cubic diamond (carbon), B_C-B_C complex, charge -1, spin 1/2, about D3d symmetry, nucleus: C with 4 C at 1.54 Å, 4.25 Å from the atom with the most spin, mean of 6 alike; PBEsol on HSE06 geometries; A_iso(¹³C): 0.75 MHz; ¹³C anisotropic hyperfine parameter b (A∥ = a + 2b): 0.50 MHz; atomic spin population (Voronoi partitioning): 0.003 electrons
4H-carborundum, Ru_i, 4H polytype, charge -1, spin 1/2, about C1 symmetry, nucleus: C with 4 Si at 1.85 to 1.89 Å, 4.7 Å from the atom with the most spin; DFT-HSE06; A_iso(¹³C): 22.3 MHz; ¹³C anisotropic hyperfine parameter b (A∥ = a + 2b): 1.99 MHz; atomic spin population (Voronoi partitioning): 0.020 electrons; PAW-sphere s spin population of the atom: 0.003 electrons; PAW-sphere p spin population of the atom: 0.010 electrons